Calculated properties

r2SCAN+rVV10 gives LiZnSiPN$_{4}$ (#7) a ν_+(¹⁴N) of 2.091 MHz.